First-principles data

When tetragonal MgBeF₄ in I4̄ is calculated with HSE, the computed E_g^dir is 9.07 eV.
Experiment gives GaP (F-43m) an electron mass of 0.25 m_e (n-type, cyclotron mass, B along [100], pulsed-field cyclotron resonance). When zinc-blende gallium phosphide in F4̄3m is calculated with r2SCAN+D4, the electron density-of-states effective mass is 1.30 m0, the smallest splitting between the lowest and next conduction bands near the conduction band minimum is 0.20 eV, the smallest principal value of the conduction-band effective mass tensor is 0.34 m0, the m*_e along the heaviest axis is 0.34 m0, the splitting between the lowest and next conduction bands at the conduction band minimum is 0.57 eV and the density of states effective mass of holes m_dh is 1.38 m0.
We ran r²SCAN on hexagonal Na₄Al₃Si₃O₁₂Cl in P6₃ and found that its highest longitudinal piezoelectric stress constant is 0.17 C/m2, its maximum longitudinal piezoelectric coefficient d_33 is 2.1 pC/N, its piezoelectric voltage coefficient g_33 along the direction of its maximum is 52.2 mV m/N, its maximum shear-mode piezoelectric charge coefficient is 4.5 pC/N, its hydrostatic piezoelectric coefficient d_h is 1.6 pC/N and its highest piezoelectric coupling k² for thickness-longitudinal vibration is 0.7 %.
We ran r2SCAN+rVV10 on rhombohedral Ba₂AsBr in R3̄m and found that its V/N is 38.0 Å^3/atom.
When tetragonal SrIn₆ in P4/nbm is calculated with r²SCAN, the computed band gap E_g is 0.00 eV.
We ran r²SCAN on NiAs-type PtSb and found that its hyperbolic bandwidth is 0.00 eV, its chroma in the L*a*b* color space is 6, its L* is 86, its CIE a* is -1, its b* is 6 and its lowest plasma energy ħω_p over all polarisations is 6.48 eV.
When orthorhombic OsAsP in Pmn2₁ is calculated with r2SCAN+rVV10 (remark: without LO-TO splitting), the highest Γ-point phonon frequency is 481 cm^-1.
When fluorite-type lanthanum dihydride is calculated with r2SCAN+rVV10, the current spin polarization (I_maj − I_min)/(I_maj + I_min) is 0.0 %, the r.m.s. velocity on the Fermi surface is 5.53 10⁵ m/s, the minimum plasma energy ħω_p over all directions is 4.01 eV, the ρλ is 17.2 10⁻¹⁶ Ω m², the ρλ along the best axis is 17.2 10⁻¹⁶ Ω m² and the (ρλ)_max (worst axis) is 17.2 10⁻¹⁶ Ω m².
We ran r²SCAN on rhombohedral BiSn₂Te₂ in R3m and found that its fraction of incident solar radiation absorbed by a flat surface is 26 %, its plasmonic figure of merit −ε′/ε″ at 532 nm is 0.46, its reflectance R at λ = 532 nm is 61 % and its visible light transmission (VLT) at 10 nm film thickness is 28 %.
As measured, NaNbO3 (Pbcm) has a band gap of 3.4 eV (approximate typical value). We ran GW (G0W0 from r2SCAN) on NaNbO3 in R3c and found that its computed band gap E_g is 4.60 eV.
We ran r²SCAN on NiP4 in P21 and found that its magnetic moment is 0.00 μB per atom.
In the lab, AuCd3 (P63cm) shows a density of 10.88 g/cm³ (Cu3P type, X-ray density, X-ray diffraction). When AuCd3 in P63cm is calculated with r²SCAN, the calculated density is 10.64 g/cc, the energy relative to competing phases is -16 meV/atom, the atomization energy per atom is 1.83 eV atom⁻¹ and the N(E_F) is 0.20 per eV per atom.
When triclinic NbS₂Br₂ in P1̄ is calculated with r2SCAN+D4, the heat of formation is -1.02 eV atom⁻¹.
When monoclinic niobium dioxide bromide in Cm is calculated with r2SCAN+rVV10, the calculated density is 4.20 g/cc and the atomization energy per atom is 5.68 eV atom⁻¹.
When hexagonal thallium indium diselenide in P6₃/mmc is calculated with r2SCAN+rVV10, the heat of formation is -0.64 eV atom⁻¹.
We ran r2SCAN+D4 on orthorhombic HgIF in Pmmn and found that its min ω_opt(Γ) is -49 cm^-1 and its highest zone-centre vibrational frequency including the LO shift is 307 cm^-1.